PbRuTeO₆ (space group P312) (at 10 GPa) was studied in HSE06, where its lowest zone-centre optic mode frequency (negative when imaginary) equals 97.94 cm⁻¹.
Within PET-OMat-S (machine-learned potential), ScSnTe (space group P4/nmm) (at 2 GPa) is found to have a lowest zone-centre optic mode frequency (negative when imaginary) of 40.50 cm⁻¹.
ordered Ta₁.₅Nb₀.₅Ni (space group Fmm2) was studied in PBEsol, where its lowest zone-centre optic mode frequency (negative when imaginary) equals 78.64 cm⁻¹.
Mg₄CuGa (space group I422) was studied in PBEsol, where its lowest zone-centre optic mode frequency (negative when imaginary) equals 120.7 cm⁻¹.
Within PET-MAD-S 1.6 (machine-learned potential), Ge₄Sn₂S₄TeSe (space group Cm) (-1.5% biaxial strain in the (001) plane) (remark: doubtful: it relaxed to a cell whose proportions differ from the given one's by over 8%) is found to have a lowest zone-centre optic mode frequency (negative when imaginary) of 46.65 cm⁻¹.
Within r²SCAN+D3(BJ), ZrSe₃ (zirconium triselenide) (space group P2₁/m) (-3% biaxial strain in the (001) plane) is found to have a lowest zone-centre optic mode frequency (negative when imaginary) of 41.83 cm⁻¹.
WC-type molybdenum phosphide (+2.4% shear strain between [11-20] and [0001]) was studied in PET-OMAD-S (machine-learned potential), where its lowest zone-centre optic mode frequency (negative when imaginary) equals 378.8 cm⁻¹.
Within HSE12s, LaLiSTe (space group R3̄m) is found to have a lowest zone-centre optic mode frequency (negative when imaginary) of 53.72 cm⁻¹.
Within r²SCAN, Hf3N4 (space group C2/m) (-2.25% biaxial strain in the (001) plane, other dimensions held) is found to have a lowest zone-centre optic mode frequency (negative when imaginary) of 103.5 cm⁻¹.
Within HSE06, LuInSe₂ (space group R3m) (+1% biaxial strain in the (0001) plane) is found to have a lowest zone-centre optic mode frequency (negative when imaginary) of 38.40 cm⁻¹.
Within PBEsol, HfVF₆ (space group Fm3̄m) is found to have a lowest zone-centre optic mode frequency (negative when imaginary) of 31.44 cm⁻¹.
Within r²SCAN, ordered BaHf₀.₅Ti₀.₅RhSb₂ (space group C222) is found to have a lowest zone-centre optic mode frequency (negative when imaginary) of 29.23 cm⁻¹.
Within HSE06, Al₃N₂As (space group P3m1) is found to have a lowest zone-centre optic mode frequency (negative when imaginary) of 95.81 cm⁻¹.
Within MACE-MPA-0 (machine-learned potential), Hf₂GaN (space group P6₃/mmc) is found to have a lowest zone-centre optic mode frequency (negative when imaginary) of 48.07 cm⁻¹.
SrAg₂Se₂ (space group P3̄m1) was studied in r²SCAN, where its lowest zone-centre optic mode frequency (negative when imaginary) equals 50.73 cm⁻¹.
Ni3Sn (space group I4/mmm) (-3% biaxial strain in the (110) plane) was studied in SOGGA, where its lowest zone-centre optic mode frequency (negative when imaginary) equals 174.3 cm⁻¹.
CaTeO₄ (calcium tellurate) (space group P2/c) (on the lattice of CaWO4) was studied in PBEsol, where its lowest zone-centre optic mode frequency (negative when imaginary) equals 82.28 cm⁻¹, its mean clamped-ion dielectric constant equals 3.907 and its directionally averaged long-wavelength refractive index equals 1.976.
Ca8Zn3Ag (space group P422) was studied in r²SCAN, where its lowest zone-centre optic mode frequency (negative when imaginary) equals -37.65 cm⁻¹.
Within PBEsol, BaMgIn₃ (space group I4̄m2) (-1% biaxial strain in the (001) plane) is found to have a lowest zone-centre optic mode frequency (negative when imaginary) of 49.97 cm⁻¹.
Within HISS, BaSb₂O₆ (barium antimonate) (space group Pbam) is found to have a lowest zone-centre optic mode frequency (negative when imaginary) of 71.73 cm⁻¹.
TiRhCuSn (space group F4̄3m) was studied in optB88-vdW, where its lowest zone-centre optic mode frequency (negative when imaginary) equals 118.1 cm⁻¹.
Within B3LYP, CsKPdGe₂ (space group P6̄m2) (+1% biaxial strain in the (10-10) plane) is found to have a lowest zone-centre optic mode frequency (negative when imaginary) of 18.13 cm⁻¹.
Cd₂Hg₂Zn₃Te₇ (space group R3m) was studied in r²SCAN, where its lowest zone-centre optic mode frequency (negative when imaginary) equals 15.09 cm⁻¹.
Within HSE06, MoSi2-type Au2Al (space group I4/mmm) (-1% biaxial strain in the (001) plane) is found to have a lowest zone-centre optic mode frequency (negative when imaginary) of 86.57 cm⁻¹.